First-principles data

## BaGeTeO6 [P-6c2]
r2SCAN results
me*: 0.50 m_e

## C26H8Cl2F14N2O4 [P-1, triclinic]
HSE06+D3(BJ) results
me*: 2.85 m_e